When the reaction [C3H7O]* + Hf(NMe2)4 → NMe2* + [C3H7O]Hf(NMe2)3 (Hf(NMe2)4 = tetrakis(dimethylamido)hafnium) at a full inhibitor layer of isopropanol (bound by iPrOH → C3H7O* + ½ H2; 4.0 per nm²) on bare W(110) (1.48 nm² cell) is calculated with r²SCAN+rVV10 (remark: not checked against measurements; a structure isn't fully relaxed; includes a rearrangement of the surface; the top may be a constrained point on the way into the layer), the transition-state energy relative to the separated reactants is 1.84 eV. We ran optB88-vdW//r²SCAN+rVV10 on the reaction [C2H5O]* + Ru(EtCp)2 → EtCp* + [C2H5O]Ru(EtCp) (Ru(EtCp)2 = bis(ethylcyclopentadienyl)ruthenium) at a full inhibitor layer of ethanol (bound by EtOH → C2H5O* + ½ H2; 5.4 per nm²), less one molecule per cell, on Co (0001), bare (1.47 nm² supercell) (remark: not checked against measurements; a lower path may exist; from a constrained structure, not a true saddle; the reference layer relaxed to a lower form) and found that its transition-state energy relative to the separated reactants is 3.13 eV and its activation barrier from the adsorbed state is 3.90 eV. When the reaction O-[C4H12NSi]* + MoCl5 → O-MoCl4* + [C4H12NSi]Cl at a full inhibitor layer of bis(dimethylamino)dimethylsilane (bound by SiMe2(NMe2)2 + H* → SiC4H12N* + C2H7N; 2.1 per nm²) on a-SiO2 with an OH site density of 4.1 sites/nm² (1.45 nm² supercell) is calculated with HSE06-D3(BJ)//r²SCAN+rVV10 (remark: not checked against measurements; one patch of a glass that a learned potential made; the slab has a lower form), the transition-state energy relative to the separated reactants is 1.71 eV and the activation barrier from the adsorbed state is 2.65 eV. When the reaction [C4H7O]* + Ru(tmm)(CO)3 → [C4H7O]Ru(tmm)(CO)2* + CO (Ru(tmm)(CO)3 = tricarbonyl(trimethylenemethane)ruthenium) at a full inhibitor layer of butanal (bound by butanal → C4H7O* + ½ H2; 5.9 per nm²), less one molecule per cell, on Mo (110), bare (1.54 nm² supercell) is calculated with r²SCAN+rVV10 (remark: not checked against measurements; from a constrained structure, not a true saddle), the transition-state energy relative to the separated reactants is 2.72 eV and the activation barrier from the adsorbed state is 3.10 eV. We ran optB88-vdW//r²SCAN+rVV10 on the reaction O-[C3H9Si]* + MoO2Cl2 → O-MoOCl2(O[C3H9Si])* at a full inhibitor layer of (dimethylamino)trimethylsilane (bound by SiMe3(NMe2) + H* → SiC3H9* + C2H7N; 2.7 per nm²) on amorphous WO3 with 4.1 OH/nm² (model of the native oxide on W) (1.46 nm² supercell) (remark: not checked against measurements; one patch of a glass that a learned potential made) and found that its transition-state energy relative to the separated reactants is 1.29 eV, its activation barrier from the adsorbed state is 1.82 eV and its reaction energy to the adsorbed products, relative to the separated reactants is -0.18 eV. When the reaction Ru(EtCp)(dmpd) → Ru(EtCp)* + dmpd* (Ru(EtCp)(dmpd) = (2,4-dimethylpentadienyl)(ethylcyclopentadienyl)ruthenium) at a full inhibitor layer of acetic acid (bound by AcOH → C2H3O2* + ½ H2; 5.6 per nm²), less one molecule per cell, on bare TiN(100) (1.78 nm² cell) is calculated with rev-vdW-DF2//r²SCAN+rVV10 (remark: not checked against measurements; from a constrained structure, not a true saddle), the transition-state energy relative to the separated reactants is 2.38 eV, the activation barrier from the adsorbed state is 3.39 eV and the ΔETS, inhibited minus uninhibited surface, each at its best site is 2.01 eV. When the reaction [C5H7O2]* + WF6 → F* + [C5H7O2]WF5 at a full inhibitor layer of acetylacetone (enol) (bound by Hacac + NH2* → C5H7O2* + NH3; 3.4 per nm²), less one molecule per cell, on amorphous Si3N4 with 4.3 NH2 and 4.3 NH per nm² (1.16 nm² cell) is calculated with r²SCAN+rVV10 (remark: not checked against measurements; from a constrained structure, not a true saddle; its edge-sharing tetrahedra may be unusually reactive; one patch of a glass that a learned potential made; the slab has a lower form), the transition-state energy relative to the separated reactants is 1.93 eV and the activation barrier from the adsorbed state is 2.41 eV. We ran HSE06-D3(BJ)//r²SCAN+rVV10 on the reaction O-H* + Ru(tmm)(CO)3 → O-Ru(CO)3(tmm·H)* (Ru(tmm)(CO)3 = tricarbonyl(trimethylenemethane)ruthenium) at a full inhibitor layer of acetic acid (bound by AcOH + OH* → C2H3O2* + H2O; 3.9 per nm²), less one molecule per cell, on amorphous Ta2O5 with 4.7 OH per nm² (1.27 nm² cell) (remark: not checked against measurements; one patch of a glass that a learned potential made; the slab has a lower form) and found that its transition-state energy relative to the separated reactants is -0.11 eV, its activation barrier from the adsorbed state is 1.15 eV, its ΔETS, inhibited minus uninhibited surface, each at its best site is -0.24 eV and its reaction energy to the adsorbed products, relative to the separated reactants is -0.82 eV. When the reaction Si-C + H2O → Si-OH + H-C of one molecule with one Si-C bond in hydrogenated amorphous silicon carbonitride (a-SiCN:H, 21 at.% H, Si46N32C26H28 cell) (at one 1.92 Å bond picked as typical, with the attacked Si bonded to 1 H, 1 N and 2 C, and the leaving C to 4 Si at angles of 97°, 111° and 119° to the bond) is calculated with r²SCAN+rVV10 (remark: barely checked against measurements; the glass is a bond-switching model; this glass's gap and easiest reactions may be those of defects; probably about 0.2 eV too low, to judge by coupled cluster on molecules), the transition-state energy relative to the gas-phase molecule and pristine glass is 1.07 eV and the barrier to reaction from the molecule's energetically most favourable state beside the bond is 1.63 eV. We ran rev-vdW-DF2//r²SCAN+rVV10 on the reaction Hf(NMe2)4 → Hf(NMe2)3* + NMe2* (Hf(NMe2)4 = tetrakis(dimethylamido)hafnium) at a full inhibitor layer of hexanethiol (bound by HexSH → C6H13S* + ½ H2; 6.1 per nm²) on Cu (111), bare (1.48 nm² supercell) (remark: not checked against measurements; a surface atom is drawn up, over an unknown barrier; from a constrained structure, not a true saddle; its electronic state is in doubt) and found that its transition-state energy relative to the separated reactants is 3.28 eV and its activation barrier from the adsorbed state is 3.67 eV. When the reaction [C6H6N]* + MoCl5 → Cl* + [C6H6N]MoCl4 at a full inhibitor layer of aniline (bound by aniline + OH* → C6H6N* + H2O; 2.7 per nm²) on a-TiO2 with an OH site density of 4.1 sites/nm² (1.46 nm² supercell) is calculated with HSE06-D3(BJ)//r²SCAN+rVV10 (remark: not checked against measurements; from a constrained structure, not a true saddle; one patch of a glass that a learned potential made; the products lie above the transition state), the transition-state energy relative to the separated reactants is -1.55 eV. We ran r²SCAN+rVV10 on the reaction Ru(tmm)(CO)3 → Ru(tmm)(CO)2* + CO (Ru(tmm)(CO)3 = tricarbonyl(trimethylenemethane)ruthenium) at a full inhibitor layer of ethanol (bound by EtOH + OH* → C2H5O* + H2O; 5.4 per nm²) on a-Al2O3 with an OH site density of 7.2 sites/nm² (1.11 nm² supercell) (remark: not checked against measurements; from a constrained structure, not a true saddle; one patch of a glass that a learned potential made; the slab has a lower form) and found that its transition-state energy relative to the separated reactants is 4.25 eV, its activation barrier from the adsorbed state is 4.82 eV and its ΔETS, inhibited minus uninhibited surface, each at its best site is 3.46 eV.